{"compound": "MgKRbH4", "space_group": "I4mm", "system": "P = 5 GPa", "method": "r2SCAN+D3(BJ)", "volume [Å³/atom]": 14}
{"compound": "VW3", "space_group": "Cmmm", "method": "HSE06", "volume [Å³/atom]": 15}